Be2TeS in I-42d, at 300 K by r2SCAN → frequency below which heat is carried (50%) 53 cm-1, frequency below which heat is carried (90%) 118 cm-1